Crystal & Symmetry & System & Functional & Remark & Result \\
\hline
a-InGaZnO$_{4}$ (6.9 OH/nm²) & - & band of the symmetric Si-Cl stretch of Cl bonded to Si (the 2nd highest in wavenumber of 3 such; one mode per cell) at the reacting site before the step O-H* + O-Si(SiCl3)Cl2* → (O)2Si(SiCl3)Cl* + HCl (earlier: Si2Cl6 binds at O-H and loses Cl as HCl; SiCl3 = trichlorosilyl), A$_{cell}$ = 1.2 nm² & DFT (PBEsol) & not checked against measurements; one small patch, and a learned potential made the glass; rough, from few k-points & infrared intensity (per cell, summed over both in-plane directions) 210 km/mol \\
OH-terminated amorphous SiO$_{2}$ (4.1 OH nm⁻²) & - & etch step (*O)2SiF2 + H2O(g) + H2O(g) → (*O)SiF2(OH) + *OH + H2O(g) (H2O breaking the Si-O back bond, with a second H2O as the proton's relay; once the site has reacted with 1 HF), site: Si, initial bonds: F 1.57 Å, F 1.58 Å, O 1.60 Å, O 1.61 Å, bond broken: 1.61 Å, cell area: 1.45 nm² & transition-state theory on RPBE//r²SCAN+rVV10 & r2SCAN+rVV10 missed its lab check on barriers; a higher saddle may lie on the way; one patch of a glass that a learned potential made; one site of one small amorphous model; the surface is metastable, as it has a lower form & log10 of the rate constant of crossing the barrier in s⁻¹ (from the adsorbed state, 25 °C) -7.1; log10 of the rate constant of crossing the barrier in s⁻¹ (from the adsorbed state, 250 °C) 0.5; log10 of the rate constant of crossing the barrier in s⁻¹ (from the adsorbed state, 600 °C) 4.4 \\
gaseous SiMe2(SiH3) & - & name: dimethyl(silyl)silicon & binary-encounter-Bethe (BEB) theory on G0W0 levels//ωB97X-D3(BJ) & this method missed its lab check & peak total electron-impact ionization cross section 15.2 Å² \\
diamond cubic Si & Fd-3m & (C$_{i}$–F$_{i}$) defect complex, total magnetic moment 1 μB for q = 0 and 0 μB for q = -1 & DD-r²SCAN & such values missed their lab check & vertical emission energy if radiative (electron capture at charge 0) 0.31 eV; vertical photoionization energy (electron release from charge -1) 0.51 eV; vertical emission energy if radiative (hole capture at charge -1) 0.64 eV; vertical photoionization energy (hole release from charge 0) 0.84 eV \\